DFT results

A surface Mo atom (bonded to O and 10 Mo, and to Cl of the adsorbate; 1.1 Å below the adsorbate-free surface's top heavy atom; one of 4 alike) beside reacted Cl2 (split into 2 × Cl (on Mo)) on Mo(110)-(2×1) with 0.5 ML of O in threefold hollow sites (surface concentration Γ = 0.89 nm⁻²) was studied in r2SCAN ΔSCF on r2SCAN+rVV10 geometries (remark: other products may be lower), where its EB(Mo 3d5/2) (EF = 0, calibrated to one experimental line) equals 228.08 eV, its binding energy offset of the molybdenum 3d5/2 photoemission peak from the substrate's own peak equals 0.18 eV, its Mo 3d5/2 CLS in the initial-state approximation, relative to the substrate peak equals 0.31 eV and its core-hole screening contribution to the Mo 3d5/2 BE shift relative to the substrate signal equals -0.13 eV.